DFT results

formula & case & theory & remark & Zn 1s binding energy shift in the initial-state approximation, relative to the Zn mean in the pristine film [eV] & Zn 1s binding energy shift in the initial-state approximation, relative to the same atom without the defect [eV] \\
\hline
amorphous InGaZnO$_{4}$ (a-InGaZnO$_{4}$) & Zn atom (bonded to 4 O and 1 H; to 5 O without the defect; 1.85 Å from the defect) at an O vacancy holding one H (charge -1; as H on metal; the missing O was bonded to 1 Ga and 2 Zn; nearest metals Zn at 1.9 Å, Ga at 2.0 Å, Zn at 2.1 Å, Ga at 2.6 Å and Zn at 2.9 Å) & r2SCAN meta-GGA & not checked against measurements; a learned potential made the glass; metals trap two of the electrons, and in HSE06 such forms are almost never as stable as charge +1; includes a lasting rearrangement of the glass; without the cell's charged background, about 0.2 eV higher per unit of positive charge; with the core hole its sign may differ & 0.68 & 0.81 \\